DFT results

harmonic transition-state theory on r²SCAN+rVV10//rev-vdW-DF2 gives the reaction Ru(CH2CHCHCH2)(PhEt)* → Ru(PhEt)* + CH2CHCHCH2* on Ru(10-15) precovered with 5.9 O per nm² (1.69 nm² cell, PhEt: ethylbenzene) (remark: the same calculation in rev-vdW-DF2 missed its lab check on clean surfaces' barriers; the layer rearranges into a higher form than its reference, and a lower one may exist; the search may have missed a lower arrangement of the layer; may be too fast, as any rise to the separated fragments isn't counted) a log10 of the forward rate constant in s⁻¹ (200 °C) of 13.0, a log10 of the forward rate constant in s⁻¹ (300 °C) of 13.1, a log10 of the forward rate constant in s⁻¹ (400 °C) of 13.1 and a log10 of the reaction probability per collision from the gas (300 °C, if the layer doesn't block it) of 0.0.

harmonic transition-state theory on optB88-vdW//rev-vdW-DF2 gives Ir(acac)(CO)* → Ir(acac)* + CO* on the Ir(100) surface (acac: acetylacetonate) (remark: the same calculation in rev-vdW-DF2 missed its lab check on barriers) a log10 of the forward rate constant in s⁻¹ (200 °C) of 9.7, a log10 of the forward rate constant in s⁻¹ (300 °C) of 10.2, a log10 of the forward rate constant in s⁻¹ (400 °C) of 10.6 and a log10 of the backward rate constant in s⁻¹ (300 °C, per site at unit coverages) of 8.1.

harmonic transition-state theory on r²SCAN+rVV10//rev-vdW-DF2 predicts that the reaction CHCHCCHO* → CHCHCCO* + H* on Rh(100) (remark: the same calculation in rev-vdW-DF2 missed its lab check on barriers) has a log10 of the forward rate constant in s⁻¹ (200 °C) of 5.6, a log10 of the forward rate constant in s⁻¹ (300 °C) of 7.0, a log10 of the forward rate constant in s⁻¹ (400 °C) of 8.0 and a log10 of the backward rate constant in s⁻¹ (300 °C, per site at unit coverages) of 6.7.

harmonic transition-state theory on rev-vdW-DF2 predicts that the bond-breaking step HCOOH* → COOH* + hydrogen adatom on molybdenum (110) with a preadsorbed C$_{6}$H$_{6}$ density of 1.7 nm⁻² (1.75 nm² cell) (remark: this method missed its lab check on clean surfaces' barriers; the barrier may be too high, as the path starts above the reactants' lowest state) has a log10 of the forward rate constant in s⁻¹ (200 °C) of 11.0, a log10 of the forward rate constant in s⁻¹ (300 °C) of 11.5, a log10 of the forward rate constant in s⁻¹ (400 °C) of 11.8 and a log10 of the backward rate constant in s⁻¹ (300 °C, per site at unit coverages) of 5.5.

harmonic transition-state theory on RPBE//rev-vdW-DF2 predicts that *Si$_{2}$H$_{6}$ + *I → *SiH$_{3}$SiH$_{2}$ + *HI over Si-terminated HfSi(210) (cell axes b < c < a) (remark: an adsorbate has partly split; the barrier may be too low, as DFT didn't follow the whole path; the barrier may be far too high, as the path may not begin at the reactant's lowest pose) has a log10 of the forward rate constant in s⁻¹ (200 °C, per site at unit coverages) of -4.3, a log10 of the forward rate constant in s⁻¹ (300 °C, per site at unit coverages) of -1.0, a log10 of the forward rate constant in s⁻¹ (400 °C, per site at unit coverages) of 1.3 and a log10 of the backward rate constant in s⁻¹ (300 °C, per site at unit coverages) of 7.9.

harmonic transition-state theory on optB88-vdW//rev-vdW-DF2 predicts that the Co(CH$_{2}$CHCH$_{2}$)(CO)$_{3}$* + H* → Co(CO)$_{3}$* + CH$_{3}$CHCH$_{2}$* step on the (100) surface of CoSi, Co/Si-terminated and precovered with 15.4 H per nm² (1.56 nm² cell) (remark: the same calculation in rev-vdW-DF2 missed its lab check on clean surfaces' barriers; an adsorbed state may be short-lived; the barrier may be too low, as DFT didn't follow the whole path; only an estimate, as no saddle converged; may be too fast, as any rise to the separated fragments isn't counted; further bonds break past the saddle) has a log10 of the forward rate constant in s⁻¹ (200 °C, per site at unit coverages) of 7.0, a log10 of the forward rate constant in s⁻¹ (300 °C, per site at unit coverages) of 8.4 and a log10 of the forward rate constant in s⁻¹ (400 °C, per site at unit coverages) of 9.5.

harmonic transition-state theory on RPBE//rev-vdW-DF2 predicts that the Langmuir–Hinshelwood step TiI4(a) + Si(a) → TiI3(a) + SiI(a) on the Si/Ti-terminated (0001) face of Ti5Si3 (remark: the program warned about an electronic state; only an estimate, as no saddle converged) has a log10 of the forward rate constant in s⁻¹ (200 °C, per site at unit coverages) of 7.7, a log10 of the forward rate constant in s⁻¹ (300 °C, per site at unit coverages) of 8.5, a log10 of the forward rate constant in s⁻¹ (400 °C, per site at unit coverages) of 9.1 and a log10 of the backward rate constant in s⁻¹ (300 °C, per site at unit coverages) of -2.2.

harmonic transition-state theory on optB88-vdW//rev-vdW-DF2 predicts that the reaction AlH3(N(CH3)3)* → AlH2(N(CH3)3)* + H* on Al/Ni-terminated NiAl(110) precovered with 1.2 iPr-amd per nm² (1.64 nm² cell, iPr-amd: N,N'-diisopropylacetamidinate) (remark: the same calculation in rev-vdW-DF2 missed its lab check on clean surfaces' barriers; may be too fast, as any rise to the separated fragments isn't counted) has a log10 of the forward rate constant in s⁻¹ (200 °C) of 11.1, a log10 of the forward rate constant in s⁻¹ (300 °C) of 11.5, a log10 of the forward rate constant in s⁻¹ (400 °C) of 11.7 and a log10 of the reaction probability per collision from the gas (300 °C, if the layer doesn't block it) of 0.0.

harmonic transition-state theory on rev-vdW-DF2 predicts that the surface reaction SiH$_{3}$N(CH$_{3}$)$_{2}$* → SiH$_{2}$N(CH$_{3}$)$_{2}$* + H* on silicon-terminated CoSi$_{2}$(111) precovered with 1.8 PF$_{3}$/nm² (1.12 nm² cell) (remark: this method missed its lab check on clean surfaces' barriers; may be too fast, as any rise to the separated fragments isn't counted) has a log10 of the forward rate constant in s⁻¹ (200 °C) of 8.2, a log10 of the forward rate constant in s⁻¹ (300 °C) of 9.0 and a log10 of the forward rate constant in s⁻¹ (400 °C) of 9.5.

harmonic transition-state theory on RPBE//rev-vdW-DF2 gives the reaction Sc(cyclo[CCHCHCHCH])(Cp)* → Sc(Cp)* + cyclo[CCHCHCHCH]* on Sc/Si-terminated ScSi(010) (axes c < a < b) (remark: a much lower path may exist; no saddle, and the path may rise further) a log10 of the forward rate constant in s⁻¹ (200 °C) of -9.5, a log10 of the forward rate constant in s⁻¹ (300 °C) of -5.4, a log10 of the forward rate constant in s⁻¹ (400 °C) of -2.5 and a log10 of the backward rate constant in s⁻¹ (300 °C, per site at unit coverages) of 5.0.

harmonic transition-state theory on RPBE//rev-vdW-DF2 gives the reaction Al(CH3CH(CH2)CH3)(iPr-amd)* → Al(CH3CH(CH2)CH3)* + iPr-amd* on Al/Cu-terminated θ-CuAl2(101) (iPr-amd: N,N'-diisopropylacetamidinate) (remark: the barrier may be too low, as DFT didn't follow the whole path) a log10 of the forward rate constant in s⁻¹ (200 °C) of 1.4, a log10 of the forward rate constant in s⁻¹ (300 °C) of 3.4, a log10 of the forward rate constant in s⁻¹ (400 °C) of 4.8 and a log10 of the backward rate constant in s⁻¹ (300 °C, per site at unit coverages) of 3.9.

harmonic transition-state theory on optB88-vdW//rev-vdW-DF2 predicts that the reaction Al(EtCp)Cl2* → AlCl2* + (EtCp)* on Al/Ru-terminated RuAl(110) (remark: the same calculation in rev-vdW-DF2 missed its lab check on barriers; an adsorbate's ring lies on the surface, and has nearly left its metal) has a log10 of the forward rate constant in s⁻¹ (200 °C) of 9.5, a log10 of the forward rate constant in s⁻¹ (300 °C) of 10.2 and a log10 of the forward rate constant in s⁻¹ (400 °C) of 10.7.

harmonic transition-state theory on RPBE//rev-vdW-DF2 predicts that the reaction CH3CHCH* → CH2CHCH* + H* on Al-terminated Ni2Al3(10-11) has a log10 of the forward rate constant in s⁻¹ (200 °C) of 2.0, a log10 of the forward rate constant in s⁻¹ (300 °C) of 3.9, a log10 of the forward rate constant in s⁻¹ (400 °C) of 5.2 and a log10 of the backward rate constant in s⁻¹ (300 °C, per site at unit coverages) of -0.4.